Simulation summary

- β-Si$_3$N$_4$(0001) substrate with reactive-site densities of 6.0 NH$_2$/nm² and 6.0 NH/nm², reaction N-H* + SiMe3(NHSiMe3) → N-SiMe3* + SiMe3(NH2) (first ligand exchange), 1.50 nm² cell: r²SCAN+rVV10 R(H-N) in the transition-state geometry, new bond 1.10 angstrom, R(Si-N) in the transition-state geometry, new bond 2.29 angstrom, R(N-H) in the transition-state geometry, bond broken 1.65 angstrom, R(Si-N) in the transition-state geometry, bond broken 1.91 angstrom, lower limit of the transition-state imaginary frequency 257 cm^-1
- H-covered Si(100)-(2×1) at 1 ML (one H per dimer atom), reaction Si-H* + SiH2(NEt2)2 → Si-SiH2(NEt2)* + HNEt2 (ligand exchange on a hydrogen-ended surface), 1.18 nm² cell: r²SCAN+rVV10 (remark: crowded by its periodic images; the saddle covers only part of the step; the saddle may be that of another motion) R(H-N) in the transition-state geometry, new bond 1.04 angstrom, transition-state interatomic distance of the Si–Si bond made in the reaction 3.05 angstrom, R(Si-H) in the transition-state geometry, bond broken 2.38 angstrom, R(Si-N) in the transition-state geometry, bond broken 1.91 angstrom, lower limit of the transition-state imaginary frequency 38 cm^-1
- clean TiN(100) surface, reaction MoCp2H2 → C10H11Mo* + H* (by C-H scission, with the H going to the surface's N; MoCp2H2 = bis(cyclopentadienyl)dihydridomolybdenum), 1.16 nm² cell: r²SCAN+rVV10 (remark: crowded by its periodic images) H–N separation at the saddle point for the bond that forms 1.28 angstrom, C–H separation at the saddle point for the bond that breaks 1.57 angstrom, TS imaginary frequency (lower bound) 1419 cm^-1
- hydroxylated HfO$_2$ (monoclinic) ($\bar{1}$11), 2.3 terminal + 2.3 bridging OH/nm^2, reaction O-Hf(NMe2)3* → O-Hf(NMe2)(NMeCH2)* + HNMe2 (hydrogen transfer between ligands; following O-H* + Hf(NMe2)4 → O-Hf(NMe2)3* + HNMe2; the grafted Hf is bonded to two O of the surface), 1.31 nm² cell: r²SCAN+rVV10 R(H-N) in the transition-state geometry, new bond 1.34 angstrom, R(Hf-C) in the transition-state geometry, new bond 2.35 angstrom, R(C-H) in the transition-state geometry, bond broken 1.52 angstrom, R(Hf-N) in the transition-state geometry, bond broken 2.25 angstrom, lower limit of the transition-state imaginary frequency 1351 cm^-1
- amorphous Al2O3 with 7.2 OH per nm², reaction O-H* + Mo(NMe2)4 → O-Mo(NMe2)3* + HNMe2 (Mo(NMe2)4 = tetrakis(dimethylamido)molybdenum), 1.11 nm² cell: r²SCAN+rVV10 (remark: a structure isn't fully relaxed; one patch of a glass that a learned potential made; the slab has a lower form) H–N separation at the saddle point for the bond that forms 1.21 angstrom, Mo–O separation at the saddle point for the bond that forms 2.44 angstrom, O–H separation at the saddle point for the bond that breaks 1.26 angstrom, Mo–N separation at the saddle point for the bond that breaks 2.14 angstrom, TS imaginary frequency (lower bound) 912 cm^-1, zero-point energy difference between the transition state and the separated reactants 0.00 eV